When initially bare Ru(0001), after adsorbing 1.3 I per nm² (0.76 nm² cell) is calculated with r²SCAN+rVV10 (remark: from a provisional projection), the avg. ICOHP (Ru–Ru back bonds, intact), before modification, surface Ru binding 1 added I is -1.57 eV and the final-state average ICOHP of the unbroken back bonds to Ru of surface Ru atoms having 1 added I neighbours is -1.49 eV.